Simulation summary

r2SCAN+rVV10 run on clean Ru(0001), band of the symmetric C-H stretch of CH3 bonded to Si (one mode per cell) at the reacting site before the step Cl* + SiMe3* → SiMe3Cl (earlier: SiMe3Cl dissociates at its bond to Cl), 1.0 nm² surface cell (remark: not checked against measurements) finished: infrared intensity I_⊥ (per cell, field perpendicular to the surface plane) = 9.8 km/mol
binary-encounter-Bethe (BEB) theory on Hartree-Fock orbitals with an ωB97M-V threshold run on gaseous CH2I, name: iodomethyl radical (remark: this method missed its lab check) finished: peak electron-impact TICS = 7.96 Å²
TASK on r2SCAN geometries run on ZnO (P63mc) with Mo on 1.39% of the Zn sites (5.9×10²⁰ cm⁻³), periodic array of neutral dopants, at the undoped r2SCAN lattice, site symmetry 3m, no spin-orbit coupling (remark: the same calculation in HSE06 missed its lab check) finished: conductivity effective mass along c (pristine host, rigid-band model, same electron density) = 0.447 m0, optical effective mass normal to c of the undoped host at the same electron density in the rigid-band approximation = 0.467 m0
HSE06 ΔSCF on r2SCAN geometries run on amorphous In-Ga-Zn-O (In:Ga:Zn = 2:1:2), Ga atom (neighbours O at 1.84, 1.85 and 1.86 Å; H at 1.62 Å; nearest metal Zn at 2.95 Å; 1.62 Å from the defect) at an O vacancy holding one H (charge +1; as H on metal; the missing O was bonded to 1 In, 1 Ga and 1 Zn; nearest metals Ga at 1.9 Å, Zn at 2.2 Å, Zn at 2.7 Å, In at 3.0 Å and Ga at 3.7 Å) (remark: not checked against measurements; a learned potential made the glass; without the cell's charged background, about 0.2 eV higher per unit of positive charge) finished: core-electron binding energy shift ΔCEBE of Ga 2p from the Ga mean in the defect-free film = 0.44 eV
r²SCAN run on amorphous In-Ga-Zn-O (In:Ga:Zn = 4:1:1), O atom (bonded to 2 In, 1 Ga and 1 Zn at 1.94 to 2.30 Å), pristine, quenched model 7 (remark: such values missed their lab check; a learned potential made the glass) finished: nuclear quadrupole coupling constant C_Q of ¹⁷O = 2.94 MHz, EFG asymmetry parameter η = 0.51
r²SCAN run on InP (indium phosphide) [F-43m], ordered substitutional alloy with Si occupying 1/8 of the In sites, F-43m In7SiP8 cell, zero net charge, (111)[11-2] shear deformation with all other strains free to relax finished: change in volume when sheared to 1.4% strain = 0.0 %, change in volume when sheared to 3.5% strain = -0.1 %, change in volume when sheared to 7% strain = -0.4 %, change in volume when sheared to 10.5% strain = -0.8 %, change in volume when sheared to 14% strain = -1.3 %, change in volume when sheared to 17.5% strain = -1.9 %
DD-PBE0 on HSE06 geometries run on anatase (TiO2), Co substitutional on Ti (Co_Ti), charge 0, spin 1/2, about C2v symmetry, nucleus: O with 1 Co at 1.77 Å and 2 Ti at 2.00 Å, 1.77 Å from the atom with the most spin (remark: a lower, rearranged state exists) finished: ¹⁷O isotropic hyperfine coupling constant = -11.2 MHz, anisotropic part b of the ¹⁷O hyperfine interaction (A∥ = a_iso + 2b) = -31.1 MHz, ¹⁷O quadrupolar coupling constant C_Q = -3.90 MHz, N↑ − N↓ in the atom's Voronoi cell = 0.165 electrons
binary-encounter-Bethe (BEB) theory on G0W0 levels//ωB97X-D3(BJ) run on gaseous NiMe2, name: dimethylnickel (remark: not checked against measurements; a ground state's spin is unsure) finished: total electron-impact ionization cross section at 70 eV = 9.65 Å², total electron-impact ionization cross section at 100 eV = 9.79 Å², total electron-impact ionization cross section at 200 eV = 8.50 Å², total electron-impact ionization cross section at 500 eV = 5.50 Å², total electron-impact ionization cross section at 1000 eV = 3.49 Å²
HSE06 run on GaAl3P4 [P-43m], interstitial Ru, an ordered alloy (remark: a lower state may be missing; a further charge may be stable; this method missed its lab check) finished: most positive thermodynamically stable charge state = 2 e
PBEsol run on bare Ge(100), with buckled dimers (p(2×2)), band of the symmetric C-H stretch of CH3 bonded to Si (3 modes per cell) at the reacting site after the step SiMe3(NMe2) → SiMe3* + NMe2*, 1.3 nm² cell (remark: not checked against measurements; the product may have lower forms; rough, from few k-points) finished: sum of the two in-plane components of the infrared intensity per cell = 23 km/mol
r2SCAN+rVV10//rev-vdW-DF2 run on the reaction Ni(CH3CH(CH2)CH3)Cl* → NiCl* + CH3CH(CH2)CH3* on Al-terminated NiAl(100) (remark: the same calculation in rev-vdW-DF2 missed its lab check; the saddle has no imaginary mode on a rigid slab) finished: barrier height from the adsorbed reactant to the transition state = 0.51 eV
r2SCAN ΔSCF on r2SCAN+rVV10 geometries run on TiN(111), with a full layer of NH in the places of the next N, Si atom (in C4H13N2Si; bonded to H and 2 N, and to N of the surface) of the adsorbed product of the step N-H* + SiH(NMe2)3 → N-SiH(NMe2)2* + HNMe2, coverage 1.08 per nm² (remark: not checked against measurements; an idealized termination; the product may have lower forms) finished: initial-state part of the Si 2p3/2 shift (relative to Si bonded to H and 3 N in gaseous SiH(NMe2)3, after adding the adsorbate-free surface's work function) = -0.29 eV
r2SCAN on r2SCAN+rVV10 geometries run on clean W(110), intact adsorbed SiH4, surface concentration Γ = 0.88 nm⁻² (remark: partly dissociated, with a bond stretched by over 18%; at best metastable, as a reacted form is lower) finished: work function Φ of the adsorbate/substrate system = 4.68 eV
HSE06 on r2SCAN geometries run on amorphous oxide of In and Zn in the atomic ratio 1:5, O atom (bonded to 4 Zn; 3.62 Å from the defect) at interstitial H (charge -1; as a hydroxyl; nearest metals Zn at 2.4 Å, Zn at 2.4 Å, Zn at 2.7 Å, Zn at 2.7 Å and Zn at 3.0 Å) (remark: such values missed their lab check; a learned potential made the glass; it may ionize in a larger cell; metals trap two of the electrons, and in HSE06 such forms are almost never as stable as charge +1; includes a lasting rearrangement of the glass) finished: nuclear quadrupole coupling constant C_Q of ¹⁷O = -1.62 MHz
r²SCAN run on amorphous oxide of In and Zn in the atomic ratio 2:1, O atom (bonded to 3 In and 1 Zn at 2.07 to 2.14 Å), pristine, quenched model 6 (remark: such values missed their lab check; a learned potential made the glass) finished: nuclear quadrupole coupling constant C_Q of ¹⁷O = 3.24 MHz, EFG asymmetry parameter η = 0.83
r²SCAN run on AlN [P63mc], Cd on Al's site at the threading edge (a-type) dislocation, Burgers vector 1/3⟨11-20⟩, line along [0001], glide plane (1-100), core structure: 4 ring, one defect per 10.0 Å of line (remark: this method missed its lab check in Si; the clean core has a lower form, which was corrected for) finished: E_b to the dislocation (E_b > 0 attractive), E_F − E_VBM = 0.56 eV = 2.56 eV, E_b to the dislocation (E_b > 0 attractive), E_F − E_VBM = 3.09 eV = 2.30 eV
RPBE on r2SCAN geometries run on NiSi (nickel silicide) [Pnma], Cr substitutional on Ni (Cr_Ni) finished: μ(Cr) = 1.13 μ_B
r2SCAN ΔSCF on r2SCAN+rVV10 geometries run on hydroxylated (001) face of monoclinic-phase HfO2 bearing 7.6 bridging OH groups per square nanometer, surface O atom (bonded to 2 Hf, and to Zr of the adsorbate; 0.5 Å below the adsorbate-free surface's top heavy atom; one of 2 alike) beside the adsorbed product of the step O-H* + ZrCp(NMe2)3 → O-Zr(C5H5)(NMe2)2* + HNMe2, surface concentration Γ = 0.95 nm⁻² (remark: its lab check passed, but had no case like this; the product may have lower forms) finished: O 1s BE (vs. E_vac of the adsorbate-free surface, one-point calibration to experiment) = 534.91 eV, O 1s binding energy shift relative to the substrate peak = -0.40 eV, initial-state component of the O 1s binding energy shift with respect to the substrate line = -0.30 eV, final-state term of ΔE_B(O 1s) relative to the substrate peak = -0.10 eV
PBEsol on HSE06 geometries run on alpha-Al2O3 [R-3c], Ge–Cl defect pair (Ge_Al–Cl_O), charge -1, spin 1/2, about C1 symmetry, nucleus: Al with 6 O at 1.87 to 2.06 Å, 2.82 Å from the atom with the most spin finished: quadrupole coupling constant C_Q(²⁷Al) = 2.78 MHz, N↑ − N↓ in the atom's Voronoi cell = 0.064 electrons
rev-vdW-DF2//r2SCAN+rVV10 run on zinc-blende ZnS(110) bearing a full H2S layer (one per top Zn) that is one-third dissociated to SH and H, reaction S-H* + AlMe3 → S-AlMe2* + CH4 (first ligand exchange), 1.22 nm² supercell (remark: r2SCAN+rVV10 missed its lab check on barriers; the reference surface relaxed to a lower form) finished: E_a (relative to the adsorbed state) = 0.27 eV, ΔE_TS with reactants at infinite separation as reference = -0.59 eV, backward barrier from the adsorbed products = 1.91 eV
r²SCAN run on WC (tungsten carbide) [P-6m2], He_i diffusion, He at the maximum of the energy profile for [001] diffusion, with 3 C and 6 W as neighbors (remark: rough, from a coarse k-mesh) finished: Ω_rel = 4.8 Å3
r²SCAN run on amorphous In-Ga-Zn-O (In:Ga:Zn = 1:3:6), O atom (bonded to 1 Ga and 2 Zn; 3.65 Å from the defect) at interstitial H (charge -1; as a hydroxyl; nearest metals Zn at 2.3 Å, Zn at 2.5 Å, Ga at 2.6 Å, Ga at 2.6 Å and Zn at 2.7 Å) (remark: not checked against measurements; a learned potential made the glass; it may ionize in a larger cell; metals trap two of the electrons, and in HSE06 such forms are almost never as stable as charge +1; without the cell's charged background, about 0.2 eV higher per unit of positive charge; with the core hole its sign may differ) finished: initial-state O 1s core-level binding energy shift relative to the O average in the defect-free film = -0.50 eV, initial-state O 1s core-level binding energy shift relative to the same atom in the defect-free structure = -0.19 eV
PBEsol run on Si at the Ru site in a Ru(0001)-electrode stack of amorphous Al2O3, electrode termination layer at interface 1, bonded to 1 O and 9 Ru atoms, sheet density 10.5×10¹³/cm² (remark: one site in one model) finished: net Bader charge of the Si atom = 1.09 e
G0W0@ωB97X-D3(BJ)//ωB97X-D3(BJ) run on gaseous SnCl3(OtBu), name: (tert-butoxo)trichlorotin (remark: not checked against measurements) finished: ionization energy of occupied level 8, counted from the highest, degenerate levels grouped = 13.6 eV, ionization energy of occupied level 9, counted from the highest, degenerate levels grouped = 13.9 eV, ionization energy of occupied level 10, counted from the highest, degenerate levels grouped = 14.5 eV, ionization energy of occupied level 11, counted from the highest, degenerate levels grouped = 14.6 eV, ionization energy of occupied level 12, counted from the highest, degenerate levels grouped = 15.9 eV, ionization energy of occupied level 13, counted from the highest, degenerate levels grouped = 16.2 eV
r²SCAN run on amorphous In-Ga-Zn-O (In:Ga:Zn = 1:1:2), Ga atom (neighbours O at 1.82, 1.85 and 1.87 Å; H at 1.65 Å; nearest metal Ga at 3.00 Å; 1.65 Å from the defect) at an O vacancy holding two H (charge +2; as one H on metal and a hydroxyl; the missing O was bonded to 1 Ga and 2 Zn; nearest metals Ga at 1.9 Å, Zn at 2.0 Å, Zn at 2.5 Å, Ga at 3.3 Å and Zn at 3.4 Å) (remark: such values missed their lab check; a learned potential made the glass) finished: nuclear quadrupole coupling constant C_Q of ⁷¹Ga = -9.2 MHz, EFG asymmetry parameter η = 0.42
r2SCAN+rVV10 run on short-circuited TiN(111)/Pca2_1-HfO2(001)/TiN(111) heterostructure with each electrode terminated by its Ti plane, 8 cation planes thick, rock-salt TiN strained to fit the film, abrupt single-domain model, polarization counted from cubic fluorite, with 1 O added for each outermost cation at its top interface, polarized toward the top interface, planes counted from the interface that the polarization points away from (remark: not checked against measurements) finished: polar cation–anion off-centring along the film normal in cation layer 8 = 0.15 Å
harmonic transition-state theory on optB88-vdW//rev-vdW-DF2 run on dissociation of adsorbed SiHOC(CH3)(CHC(CH3)(O)) into adsorbed acetylacetonate (acac) and adsorbed SiH on the Co/Si-terminated (110) surface of CoSi2, acac: acetylacetonate (remark: the same calculation in rev-vdW-DF2 missed its lab check on barriers; the surface itself rearranges; only an estimate, as no saddle converged) finished: log10 of the rate constant of the forward reaction in s⁻¹ at 200 °C = 9.3, log10 of the rate constant of the forward reaction in s⁻¹ at 300 °C = 9.9, log10 of the rate constant of the forward reaction in s⁻¹ at 400 °C = 10.3, log10 of the reverse reaction rate per site in s⁻¹ at unit coverages and 300 °C = 7.9
HSE06 on r2SCAN geometries run on amorphous oxide of Ga and Zn in the atomic ratio 1:5, O atom (bonded to 4 Zn; 2.89 Å from the defect) at an O vacancy holding one H (charge -1; as H on metal; the missing O was bonded to 4 Zn; nearest metals Zn at 1.9 Å, Zn at 2.0 Å, Zn at 2.1 Å, Zn at 2.2 Å and Zn at 3.4 Å) (remark: such values missed their lab check; a learned potential made the glass; it may ionize in a larger cell; metals trap two of the electrons, and in HSE06 such forms are almost never as stable as charge +1) finished: nuclear quadrupole coupling constant C_Q of ¹⁷O = 0.66 MHz
RPBE//rev-vdW-DF2 run on elementary step SiH2Cl2* → SiHCl2* + H* on the Co/Si-terminated CoSi(100) surface precovered by 0.6 iPr-dad nm⁻², 1.56 nm² cell, iPr-dad: 1,4-diisopropyl-1,4-diazabutadiene (remark: the clean surface's value is doubtful; the clean surface's cell may differ in width) finished: transition-state destabilization relative to the clean surface, both energies referenced to the gas (positive = less stable) = -0.07 eV
HSE06 on r2SCAN geometries run on amorphous oxide of Ga and Zn in the atomic ratio 2:1, Ga atom (bonded to 4 O; 3.49 Å from the defect) at interstitial H (charge -1; as a hydroxyl; nearest metals Ga at 2.4 Å, Ga at 2.6 Å, Ga at 2.9 Å, Zn at 3.0 Å and Ga at 3.1 Å) (remark: such values missed their lab check; a learned potential made the glass; metals trap two of the electrons) finished: nuclear quadrupole coupling constant C_Q of ⁷¹Ga = -18.3 MHz
ωB97M-V/SMD//B3LYP-D4 with 12 explicit outer waters run on the aqueous equilibrium [Co(CH2N5)(H2O)5]²⁺ ⇌ [Co(CH2N5)(OH)(H2O)4]⁺ + H⁺, ligand, in any protonation state: 5-aminotetrazolate (remark: this method missed its lab check; the method's mean absolute error on like measurements is 1.6 log units; a ligand is largely a radical, so the oxidation state is only formal) finished: pKa (25 °C) = 6.2, standard reaction Gibbs energy at 25 °C = 35.2 kJ/mol
HISS run on N-decorated V_O near the interface between the (100) face of orthorhombic Hf0.5Zr0.5O2 and amorphous SiO2, in orthorhombic Hf0.5Zr0.5O2, 0.7 Å from interface 1 (remark: one site in one model; a metastable level in HSE06; the defect moves or rebonds away from this site; includes a wider rearrangement of the stack; the same calculation in HSE06 missed its lab check) finished: ε(+3/+2) − E_VBM (orthorhombic Hf0.5Zr0.5O2) = 3.00 eV